Calculated properties

diamond cubic Si (Fd-3m), Zn on Si's site next to interstitial Cr, net spin 4 μB at charge 0 and 5 μB at charge -1 by r²SCAN (remark: such barriers missed their lab check, and real ones can be far lower) -> height of the crossing point above the initial-state minimum in the configuration coordinate diagram, electron capture at q = 0 0.01 eV, E_b (Marcus), electron capture, q = 0 0.01 eV, non-radiative hole-capture barrier by Marcus theory, starting from charge state -1 1.31 eV
monoclinic HfO₂ (P2₁/c, monoclinic), W dopant on a Hf site neighboring a H interstitial, μ_tot(q = +2) = 1 μB, μ_tot(q = +1) = 2 μB, q = +1 in a metastable atomic configuration by r²SCAN (remark: the spin is unsure; the pair isn't bound at some charges; from an extrapolated curve; such barriers missed their lab check, and real ones can be far lower) -> height of the crossing point above the initial-state minimum in the configuration coordinate diagram, electron capture at q = +2 0.35 eV
bixbyite In₂O₃, As dopant on an O site, total magnetic moment 1 μB for q = +4 and 0 μB for q = +3 by DD-r²SCAN (remark: it has rearranged away from the named sites; one charge is never the lowest (negative U); from an extrapolated curve; such barriers missed their lab check, and real ones can be far lower) -> height of the crossing point above the initial-state minimum in the configuration coordinate diagram, electron capture at q = +4 0.09 eV
zircon-type ZrSiO₄, P dopant on a Si site, μ_tot(q = -2) = 1 μB, μ_tot(q = -3) = 0 μB, q = -3 in a metastable atomic configuration by DD-r²SCAN (remark: one charge is never the lowest (negative U); a lower electronic state was found; such barriers missed their lab check, and real ones can be far lower) -> height of the crossing point above the initial-state minimum in the configuration coordinate diagram, electron capture at q = -2 0.09 eV, E_b (Marcus), electron capture, q = -2 0.07 eV
rutile TiO₂, Ti vacancy, total magnetic moment 1 μB for q = -3 and 0 μB for q = -4 by r²SCAN (remark: one charge is never the lowest (negative U); one charge would lose its carrier to a band; depends on the cell's size; the host also self-traps holes; from an extrapolated curve; such barriers missed their lab check, and real ones can be far lower) -> classical barrier to hole trapping by the defect in charge state -4, from configuration-coordinate curves 0.46 eV, non-radiative hole-capture barrier by Marcus theory, starting from charge state -4 0.48 eV
α-quartz SiO₂ (P3₂21, trigonal), C dopant on a Si site neighboring a Ge dopant on a Si site, total magnetic moment 1 μB for q = -1 and 0 μB for q = -2 by r²SCAN (remark: one charge is never the lowest (negative U); the same atoms are lower as another defect; such barriers missed their lab check, and real ones can be far lower) -> height of the crossing point above the initial-state minimum in the configuration coordinate diagram, electron capture at q = -1 0.05 eV, E_b (Marcus), electron capture, q = -1 0.04 eV, non-radiative hole-capture barrier by Marcus theory, starting from charge state -2 1.86 eV
4H-SiC (P6₃mc, hexagonal), Si-on-C antisite defect neighboring a H interstitial, h configuration on the C sublattice, M(q = 0) = 1 μ_B, M(q = -1) = 0 μ_B, with the q = -1 state metastable by HISS (remark: one charge is never the lowest (negative U); such barriers missed their lab check, and real ones can be far lower) -> height of the crossing point above the initial-state minimum in the configuration coordinate diagram, electron capture at q = 0 0.33 eV, E_b (Marcus), electron capture, q = 0 0.12 eV, classical barrier to hole trapping by the defect in charge state -1, from configuration-coordinate curves 1.05 eV, non-radiative hole-capture barrier by Marcus theory, starting from charge state -1 0.35 eV
tetragonal SrTiO₃ (I4/mcm, tetragonal), Au dopant on a Ti site, total magnetic moment 0 μB for q = -1 and 1 μB for q = -2 by r²SCAN (remark: one charge is never the lowest (negative U); depends on the cell's size; may include a distortion of the host itself; such barriers missed their lab check, and real ones can be far lower) -> height of the crossing point above the initial-state minimum in the configuration coordinate diagram, electron capture at q = -1 0.12 eV, classical barrier to hole trapping by the defect in charge state -2, from configuration-coordinate curves 0.29 eV
sinoite (Si₂N₂O), Sc dopant on a Si site, total magnetic moment 1 μB for q = 0 and 0 μB for q = -1 by HSE (remark: from an extrapolated curve; such barriers missed their lab check, and real ones can be far lower) -> classical barrier to hole trapping by the defect in charge state -1, from configuration-coordinate curves 0.00 eV, non-radiative hole-capture barrier by Marcus theory, starting from charge state -1 0.00 eV
wurtzite GaN (P63mc), Cd on Ga's site next to Mg on Ga's site, net spin 1 μB at charge -1 and 0 μB at charge -2 by HISS (remark: the pair isn't bound at some charges; from an extrapolated curve; such barriers missed their lab check, and real ones can be far lower) -> classical barrier to hole trapping by the defect in charge state -2, from configuration-coordinate curves 0.45 eV
α-Al2O3 (R-3c), Mg on Al's site next to a vacancy of O, net spin 0 μB at charge +1 and 1 μB at charge 0 by HISS (remark: such barriers missed their lab check, and real ones can be far lower) -> height of the crossing point above the initial-state minimum in the configuration coordinate diagram, electron capture at q = +1 1.75 eV, E_b (Marcus), electron capture, q = +1 1.49 eV, classical barrier to hole trapping by the defect in charge state 0, from configuration-coordinate curves 1.42 eV, non-radiative hole-capture barrier by Marcus theory, starting from charge state 0 1.31 eV
rock-salt MgO, Pd dopant on a Mg site, total magnetic moment 1 μB for q = +1 and 2 μB for q = 0 by DD-r²SCAN (remark: the carrier changes its orbital on the way; such barriers missed their lab check, and real ones can be far lower) -> height of the crossing point above the initial-state minimum in the configuration coordinate diagram, electron capture at q = +1 2.16 eV, non-radiative hole-capture barrier by Marcus theory, starting from charge state 0 0.26 eV